When P on the S site (PS) (3-fold site) in a sheet of Bi₂S₃ (bismuth sulfide) (16.7% P) is calculated with PBE+D3(BJ) (remark: doubtful), the E_vac − EF is 6.2 eV.
When a (100)-oriented D0a MoNi₃ surface (6.2 Å film) is calculated with PBE, the E_vac − EF is 4.9 eV.
We ran LDA on the (111) face of cubic Fe (iron) [Fm3̄m] (7.9 Å film) (remark: doubtful) and found that its E_vac − EF is 5.1 eV. When Fe (bcc, Im-3m) is measured, the work function is 4.81 eV (single crystal, (111) face, photoemission).
When a (0001)-oriented hcp silver surface [P6₃/mmc] (14.4 Å film) is calculated with PBE, the E_vac − EF is 4.4 eV. Experiment gives Ag (phase not stated) a work function of 4.3 eV (vacuum work function).
When a (001)-oriented rock-salt titanium nitride surface (8.4 Å film) is calculated with PBE, the E_vac − EF is 2.7 eV. When TiN (Fm-3m) is measured, the work function is 3.74 eV (approximate value).
We ran PBE on a (101̄0)-oriented hexagonal ordered Sn₀.₅Ge₀.₅ surface [P6₃/mmc] (7.1 Å film) and found that its E_vac − EF is 4.3 eV.
When a (010)-oriented orthorhombic TaNbW₂O₈ surface [Cmm2] (10.5 Å film) is calculated with PBEsol, the E_vac − EF is 4.4 eV.
We ran r2SCAN on a free-standing 2D crystal of trigonal HfTe₂ (hafnium ditelluride) [P3̄m1] (5 layers) and found that its E_vac − EF is 4.8 eV.
When a sheet of 2H-VS2 [P63/mmc] (4 layers) is calculated with PBE+D3(BJ), the E_vac − EF is 6.0 eV.
When a (101̄0)-oriented C14 SrMg₂ surface [P6₃/mmc] (11.1 Å film) is calculated with WC, the E_vac − EF is 2.8 eV.
We ran PBE on a (111)-oriented cubic Al₃Ag surface [Pm3̄m] (9.3 Å film) and found that its E_vac − EF is 4.0 eV.
We ran r2SCAN on a (100)-oriented orthorhombic TiNbO₄ surface [Cmmm] (6.7 Å film) and found that its E_vac − EF is 4.7 eV.